First-principles data

Formula  Space group  System  Method  Remark  mh* (harmonic average over directions) [mₑ]
r-BN  #160  pressurized to 1.5 GPa  r²SCAN  doubtful  0.921